Computed values

Within LDA, breithauptite (NiSb) in P63/mmc is found to have a lowest zone-centre optic mode frequency (negative when imaginary) of 139.3 cm-1. Sn3Si4C3 in R3m ((0001) plane strained biaxially by +3%) was studied in HISS, where its avg. in-plane stress (+ = tension) equals 6.452 GPa.